DFT results

- O vacancy with added H near the amorphous Al₂O₃/amorphous SiO₂ interface, d_int = 1.7 Å (in a-SiO₂, from interface #1): TASK (remark: one site in one model; a metastable level in HSE06; the same calculation in HSE06 missed its lab check) (+1/0) charge transition level above the VBM of amorphous Al₂O₃ 5.42 eV, (0/-1) charge transition level above the VBM of amorphous Al₂O₃ 3.73 eV